formula, space group, method, permittivity at 633 nm (ε1), permittivity at 633 nm (ε2)
intermetallic SrIr2Ga9, No. 191, r2SCAN, 12, 39